Calculated properties

amorphous gallium zinc oxide with an atomic Ga:Zn ratio of 1:1, O atom (bonded to 2 Ga and 1 Zn; 2.71 Å from the defect) at an O vacancy holding one H (charge -1; as H on metal; the missing O was bonded to 2 Ga and 1 Zn; nearest metals Ga at 1.2 Å, Ga at 1.7 Å, Zn at 2.7 Å, Ga at 3.5 Å and Zn at 3.6 Å); HSE06 on r2SCAN geometries (remark: such values missed their lab check; a learned potential made the glass; metals trap two of the electrons); quadrupole coupling C_Q of ¹⁷O: 5.66 MHz
amorphous indium gallium oxide with an atomic In:Ga ratio of 1:2, O atom (neighbours Ga at 1.83 Å (which has 4 O), Ga at 1.86 Å (4 O), In at 2.17 Å (5 O); 2.64 Å from the defect) at an O vacancy (charge 0; the missing O was bonded to 2 In and 2 Ga; nearest metals Ga at 1.5 Å, In at 1.8 Å, In at 2.2 Å, Ga at 2.5 Å and Ga at 3.7 Å); HSE06 on r2SCAN geometries (remark: such values missed their lab check; a learned potential made the glass); quadrupole coupling C_Q of ¹⁷O: 5.73 MHz; field-gradient asymmetry η: 0.36
amorphous indium gallium oxide with an atomic In:Ga ratio of 2:1, O atom (bonded to 2 In and 2 Ga; 2.52 Å from the defect) at an O vacancy holding one H (charge -1; as H on metal; the missing O was bonded to 2 In and 1 Ga; nearest metals Ga at 1.5 Å, In at 2.0 Å, In at 2.6 Å, In at 3.2 Å and Ga at 3.2 Å); r2SCAN (remark: such values missed their lab check; a learned potential made the glass; it may ionize in a larger cell; metals trap two of the electrons, and in HSE06 such forms are almost never as stable as charge +1); quadrupole coupling C_Q of ¹⁷O: -2.38 MHz; field-gradient asymmetry η: 0.86
amorphous multicomponent oxide with In, Ga and Zn cations in a mole ratio of 1:4:1, O atom (bonded to 3 Ga; 2.89 Å from the defect) at an O vacancy holding one H (charge +1; as H on metal; the missing O was bonded to 2 Ga and 1 Zn; nearest metals Ga at 1.7 Å, Ga at 2.2 Å, Zn at 2.7 Å, Ga at 2.9 Å and Ga at 3.5 Å); LAK on r2SCAN geometries (remark: such values missed their lab check; a learned potential made the glass); quadrupole coupling C_Q of ¹⁷O: 5.87 MHz
amorphous multicomponent oxide with In, Ga and Zn cations in a mole ratio of 2:3:1, O atom (neighbours Ga at 1.82 Å (which has 4 O), Ga at 1.86 Å (4 O), Ga at 2.03 Å (4 O); 2.49 Å from the defect) at an O vacancy holding two H (charge 0; as two H on metals; the missing O was bonded to 1 In, 2 Ga and 1 Zn; nearest metals Ga at 2.0 Å, Ga at 2.2 Å, In at 2.3 Å, Zn at 2.8 Å and Ga at 3.4 Å); HSE06 on r2SCAN geometries (remark: such values missed their lab check; a learned potential made the glass; the sign means little, as η is near 1); quadrupole coupling C_Q of ¹⁷O: 5.93 MHz; field-gradient asymmetry η: 0.91
amorphous multicomponent oxide with In, Ga and Zn cations in a mole ratio of 5:1:6, O atom (bonded to 1 In, 1 Ga and 1 Zn; 2.89 Å from the defect) (the higher in coupling of 2 such) at an O vacancy (charge 0; the missing O was bonded to 4 Zn; nearest metals Zn at 1.6 Å, Zn at 1.6 Å, Zn at 1.7 Å, Zn at 2.1 Å and Ga at 3.5 Å); r2SCAN (remark: such values missed their lab check; a learned potential made the glass); quadrupole coupling C_Q of ¹⁷O: 5.06 MHz; field-gradient asymmetry η: 0.17
amorphous multicomponent oxide with In, Ga and Zn cations in a mole ratio of 4:1:1, O atom (bonded to 1 In and 2 Zn; 3.02 Å from the defect) at interstitial H (charge +1; as a hydroxyl; nearest metals Ga at 2.3 Å, Ga at 2.6 Å, In at 2.7 Å, Zn at 3.2 Å and In at 3.2 Å); LAK on r2SCAN geometries (remark: such values missed their lab check; a learned potential made the glass); quadrupole coupling C_Q of ¹⁷O: 4.69 MHz
Ga2O3 in the amorphous state, O atom (bonded to 3 Ga at 1.86 to 1.95 Å), pristine, quenched model 8; HSE06 on r2SCAN geometries (remark: such values missed their lab check; a learned potential made the glass); quadrupole coupling C_Q of ¹⁷O: 6.39 MHz
amorphous multicomponent oxide with In, Ga and Zn cations in a mole ratio of 3:2:1, O atom (bonded to 3 In; 2.54 Å from the defect) at an O vacancy holding two H (charge 0; as two H on metals; the missing O was bonded to 1 In, 1 Ga and 1 Zn; nearest metals Ga at 1.8 Å, Zn at 1.9 Å, In at 2.2 Å, Ga at 3.2 Å and Ga at 3.5 Å); LAK on r2SCAN geometries (remark: such values missed their lab check; a learned potential made the glass); quadrupole coupling C_Q of ¹⁷O: 5.32 MHz
amorphous In-Ga oxide (In:Ga = 1:5), O atom (of a hydroxyl; neighbours Ga at 1.88 Å (which has 3 O), Ga at 1.90 Å (4 O); H at 1.013 Å; 1.01 Å from the defect) at an O vacancy holding two H (charge +2; as one H on metal and a hydroxyl; the missing O was bonded to 1 In and 2 Ga; nearest metals Ga at 1.8 Å, Ga at 1.9 Å, In at 2.5 Å, Ga at 3.2 Å and Ga at 3.6 Å); LAK on r2SCAN geometries (remark: such values missed their lab check; a learned potential made the glass); quadrupole coupling C_Q of ¹⁷O: 6.14 MHz; field-gradient asymmetry η: 0.41
amorphous indium zinc oxide with an atomic In:Zn ratio of 2:1, O atom (bonded to 4 In at 2.04 to 2.31 Å), pristine, quenched model 5; r2SCAN (remark: such values missed their lab check; a learned potential made the glass); quadrupole coupling C_Q of ¹⁷O: -2.07 MHz; field-gradient asymmetry η: 0.51
amorphous Ga-Zn oxide (Ga:Zn = 2:1), O atom (bonded to 2 Ga and 1 Zn; 3.39 Å from the defect) at interstitial H (charge -1; as H on metal; nearest metals Ga at 1.6 Å, Zn at 2.5 Å, Zn at 3.0 Å, Zn at 3.1 Å and Zn at 3.2 Å); LAK on r2SCAN geometries (remark: such values missed their lab check; a learned potential made the glass; usually not the lowest form at this charge); quadrupole coupling C_Q of ¹⁷O: 4.52 MHz
amorphous gallium zinc oxide with an atomic Ga:Zn ratio of 5:1, O atom (bonded to 3 Ga at 1.86 to 1.90 Å) (the highest in coupling of 3 such), pristine, quenched model 7; r2SCAN (remark: such values missed their lab check; a learned potential made the glass); quadrupole coupling C_Q of ¹⁷O: 6.27 MHz; field-gradient asymmetry η: 0.52
amorphous In-Ga-Zn oxide (In:Ga:Zn = 1:3:2), O atom (neighbours Zn at 1.99 Å (which has 4 O), Zn at 2.03 Å (4 O), In at 2.11 Å (5 O), In at 2.12 Å (5 O); 2.42 Å from the defect) at interstitial H (charge -1; as H on metal; nearest metals Zn at 1.8 Å, In at 2.0 Å, Zn at 2.6 Å, Ga at 2.8 Å and Ga at 2.9 Å); r2SCAN (remark: such values missed their lab check; a learned potential made the glass; usually not the lowest form at this charge); quadrupole coupling C_Q of ¹⁷O: -1.47 MHz; field-gradient asymmetry η: 0.78
amorphous InGaZnO4 quenched at 3 K/ps, O atom (bonded to 2 In and 2 Ga; to 2 In and 1 Ga without the defect; 3.41 Å from the defect) at an O vacancy with one H 4.4 Å away (charge +1; as H on metal; the missing O was bonded to 2 Ga and 1 Zn; the metals nearest to the vacant site are Ga at 1.8 Å, Ga at 2.0 Å, Zn at 2.7 Å, Zn at 2.9 Å and Zn at 3.2 Å); HSE06 on r2SCAN geometries (remark: such values missed their lab check; a learned potential made the glass); quadrupole coupling C_Q of ¹⁷O: -2.37 MHz
amorphous In-Ga-Zn oxide (In:Ga:Zn = 2:1:3), O atom (bonded to 2 In, 1 Ga and 1 Zn; 3.82 Å from the defect) at interstitial H (charge +1; as a hydroxyl; nearest metals Zn at 2.4 Å, In at 2.7 Å, In at 2.7 Å, Zn at 2.9 Å and Zn at 3.0 Å); HSE06 on r2SCAN geometries (remark: such values missed their lab check; a learned potential made the glass; the sign means little, as η is near 1); quadrupole coupling C_Q of ¹⁷O: 2.24 MHz